Computed values

With PET-MAD-S 1.6 (machine-learned potential), we obtain for ζ-Ti₄N₃ (remark: doubtful: the cell is unstable against strain in DFT) a compression modulus of 209 GPa.

With rev-vdW-DF2, we obtain for trigonal AlSbSiS [P3m1] a compression modulus of 29 GPa.

Calculations on tetragonal LaScPt₂Zn [I4̄m2] with HSEsol yield a compression modulus of 113 GPa.

Calculations on ScTiW4 [F-43m] with PET-OMAD-S (machine-learned potential) yield a compression modulus of 203 GPa.

Calculations on trigonal NbW₃RuC₅ [P3m1] with PET-OMat-S (machine-learned potential) yield a compression modulus of 337 GPa.

With MACE-MPA-0 (machine-learned potential), we obtain for monoclinic K₃La₂TbS₆ [C2/m] a compression modulus of 36 GPa.

Calculations on tetragonal MoRh₆Si [P4/mmm] with PBEsol yield a compression modulus of 288 GPa.

With PET-MAD-S 1.6 (machine-learned potential), we obtain for orthorhombic TaNb₂Mo₃ [Amm2] a compression modulus of 155 GPa.

Calculations on rhombohedral CaAgSeI [R3̄m] with PET-OMat-S+D3(BJ) (machine-learned potential) yield a compression modulus of 29 GPa.

With HSE06, we obtain for rhombohedral NaLa₂NbO₆ [R3] a compression modulus of 67 GPa.

Calculations on TiSn3C4 [P3m1] with PET-OMAD-S (machine-learned potential) yield a compression modulus of 138 GPa.

Calculations on monoclinic K₂SrPb₂Se₄ [C2/m] with PBEsol yield a compression modulus of 19 GPa.

Calculations on tetragonal Sc₂PSe [P4/mmm] with r2SCAN yield a compression modulus of 97 GPa.

With PET-OMat-S (machine-learned potential), we obtain for tetragonal NiAl₄Pb [P4/mmm] a compression modulus of 62 GPa.

With PBEsol, we obtain for tetragonal Cu₈Co [I4/mmm] a compression modulus of 173 GPa.

Calculations on triclinic CuHg₂GaSe₂S₂ [P1] with PET-OMAD-S (machine-learned potential) yield a compression modulus of 63 GPa.

Calculations on hexagonal TiTaInC [P6₃mc] with PET-OMat-S (machine-learned potential) yield a compression modulus of 141 GPa.

With PBEsol, we obtain for orthorhombic Au₂AgCu [Cmmm] a compression modulus of 158 GPa.

With r2SCAN, we obtain for CdSnPSb [I212121] a compression modulus of 51 GPa.

With PBEsol, we obtain for rhombohedral Sn₄SiGe₅ [R3m] a compression modulus of 54 GPa.

Calculations on orthorhombic Ta₃NbRu₂ [Amm2] with PBEsol yield a compression modulus of 249 GPa.

Calculations on Pd2RhIn3 [P-3m1] with HSE06 yield a compression modulus of 142 GPa.

Calculations on La2PTe [R-3m] with PBEsol yield a compression modulus of 69 GPa.

With PBEsol, we obtain for epsilon-HfH2 [I4/mmm] a compression modulus of 158 GPa.